{"formula": "gaseous Ti(NMe2)3(OSiH3)", "case": "name: tris(dimethylamido)(siloxo)titanium", "xc": "binary-encounter-Bethe (BEB) theory on Hartree-Fock orbitals with an ωB97M-V threshold", "remark": "not checked against measurements", "total electron-impact ionization cross section Q_ion(8 eV) [Å²]": 0.0188, "total electron-impact ionization cross section Q_ion(10 eV) [Å²]": 0.878, "total electron-impact ionization cross section Q_ion(12 eV) [Å²]": 1.89, "total electron-impact ionization cross section Q_ion(15 eV) [Å²]": 4.42, "total electron-impact ionization cross section Q_ion(20 eV) [Å²]": 11.0, "total electron-impact ionization cross section Q_ion(30 eV) [Å²]": 21.2}
{"formula": "gaseous Ni(CO)3(NH3)", "case": "name: amminetricarbonylnickel", "xc": "binary-encounter-Bethe (BEB) theory on G0W0 levels//ωB97X-D3(BJ)", "remark": "not checked against measurements", "total electron-impact ionization cross section Q_ion(8 eV) [Å²]": 0.0974, "total electron-impact ionization cross section Q_ion(10 eV) [Å²]": 0.670, "total electron-impact ionization cross section Q_ion(12 eV) [Å²]": 1.26, "total electron-impact ionization cross section Q_ion(15 eV) [Å²]": 2.16, "total electron-impact ionization cross section Q_ion(20 eV) [Å²]": 4.95, "total electron-impact ionization cross section Q_ion(30 eV) [Å²]": 9.84}
{"formula": "gaseous Ru(EtCp)Et(CO)", "case": "name: carbonyl(ethyl)(ethylcyclopentadienyl)ruthenium", "xc": "binary-encounter-Bethe (BEB) theory on G0W0 levels//ωB97X-D3(BJ)", "remark": "not checked against measurements", "total electron-impact ionization cross section Q_ion(8 eV) [Å²]": 0.169, "total electron-impact ionization cross section Q_ion(10 eV) [Å²]": 1.41, "total electron-impact ionization cross section Q_ion(12 eV) [Å²]": 3.13, "total electron-impact ionization cross section Q_ion(15 eV) [Å²]": 6.64, "total electron-impact ionization cross section Q_ion(20 eV) [Å²]": 13.9, "total electron-impact ionization cross section Q_ion(30 eV) [Å²]": 24.4}
{"formula": "gaseous Si2", "case": "name: disilicon", "xc": "binary-encounter-Bethe (BEB) theory on G0W0 levels//ωB97X-D3(BJ)", "remark": "not checked against measurements", "total electron-impact ionization cross section Q_ion(8 eV) [Å²]": 0.00603, "total electron-impact ionization cross section Q_ion(10 eV) [Å²]": 1.07, "total electron-impact ionization cross section Q_ion(12 eV) [Å²]": 2.35, "total electron-impact ionization cross section Q_ion(15 eV) [Å²]": 4.17, "total electron-impact ionization cross section Q_ion(20 eV) [Å²]": 6.39, "total electron-impact ionization cross section Q_ion(30 eV) [Å²]": 8.48}
{"formula": "gaseous Ir(C5Me5)(C2H4)2", "case": "name: bis(ethylene)(pentamethylcyclopentadienyl)iridium", "xc": "binary-encounter-Bethe (BEB) theory on G0W0 levels//ωB97X-D3(BJ)", "remark": "not checked against measurements", "total electron-impact ionization cross section Q_ion(8 eV) [Å²]": 0.427, "total electron-impact ionization cross section Q_ion(10 eV) [Å²]": 2.26, "total electron-impact ionization cross section Q_ion(12 eV) [Å²]": 4.80, "total electron-impact ionization cross section Q_ion(15 eV) [Å²]": 10.0, "total electron-impact ionization cross section Q_ion(20 eV) [Å²]": 20.6, "total electron-impact ionization cross section Q_ion(30 eV) [Å²]": 35.1}
{"formula": "gaseous RuCp(SiH3)(CO)", "case": "name: carbonyl(cyclopentadienyl)(silyl)ruthenium", "xc": "binary-encounter-Bethe (BEB) theory on G0W0 levels//ωB97X-D3(BJ)", "remark": "not checked against measurements", "total electron-impact ionization cross section Q_ion(8 eV) [Å²]": 0.00889, "total electron-impact ionization cross section Q_ion(10 eV) [Å²]": 0.944, "total electron-impact ionization cross section Q_ion(12 eV) [Å²]": 2.52, "total electron-impact ionization cross section Q_ion(15 eV) [Å²]": 5.55, "total electron-impact ionization cross section Q_ion(20 eV) [Å²]": 11.3, "total electron-impact ionization cross section Q_ion(30 eV) [Å²]": 19.2}